α-aluminium oxide [R-3c, #167], substitutional Tc on the Al site (Tc(Al)), charge +3, spin 1/2, about C1 symmetry, nucleus: O with 1 Tc at 1.85 Å and 3 Al at 1.93 to 2.13 Å, 1.85 Å from the atom with the most spin by HSE06 => isotropic part of the ¹⁷O hyperfine tensor -6.46 MHz, axial component of the ¹⁷O hyperfine tensor, (A∥ − A_iso)/2 -19.2 MHz, Voronoi spin population of the atom 0.102 electrons, integrated s spin density inside the atomic PAW sphere 0.001 electrons, N_p↑ − N_p↓ in the atom's PAW sphere 0.075 electrons